Computed values

Formula	Space group	Theory	Formation energy per atom [eV atom⁻¹]
triclinic InCoF₆	P1̄	r2SCAN+U	-2.47
monoclinic ThK₂F₇	C2/c	r²SCAN	-3.48
monoclinic Fe₂CdAsO₄	C2/c	r2SCAN+U	-1.07
trigonal K₂NpP₂O₈	P3̄	r2SCAN+U	-2.85